Calculations on Au2 Ba2 O1 Sr2 (#139) with r2SCAN (remark: doubtful: the cell and its end members may not have kept one structure) yield an energy of mixing from Ba4Au2O and Sr4Au2O in the I4/mmm structure of 69.02 meV/atom.